Simulation summary

cubic Na₃SbSe₄ (I4̄3m, #217) by PET-OMat-S (machine-learned potential) → formation energy -0.73 eV per atom